Simulation summary

r2SCAN run on ScMn6GaGe5 (P-6m2) finished: magnetic moment per atom = 0.00 Bohr magnetons per atom
r2SCAN run on SrCa3Pt (Pbcm) finished: magnetic moment per atom = 0.00 Bohr magnetons per atom
r2SCAN run on HfYB4 (Pmmm) finished: magnetic moment per atom = 0.00 Bohr magnetons per atom
HSE06 run on V8AuCa7O16 (C2/m) finished: magnetic moment per atom = 0.00 Bohr magnetons per atom
r2SCANh run on Sn8PbBe7As16 (I-4) finished: magnetic moment per atom = 0.00 Bohr magnetons per atom
r2SCANh run on Ag2O3 (silver sesquioxide) (Fdd2) finished: magnetic moment per atom = 0.00 Bohr magnetons per atom
r2SCAN run on CdHfN2 (P3m1) finished: magnetic moment per atom = 0.00 Bohr magnetons per atom
r2SCAN run on GaFeU (P-62m) finished: magnetic moment per atom = 0.20 Bohr magnetons per atom